Q: What does optB88-vdW//rev-vdW-DF2 give for Rh(111): H2* → 2 H* (remark: the same calculation in rev-vdW-DF2 missed its lab check; it probably has a faster way to split)?
A: The activation energy from the adsorbed reactant is 0.04 eV and the apparent activation energy relative to the gas-phase reactant is -0.35 eV.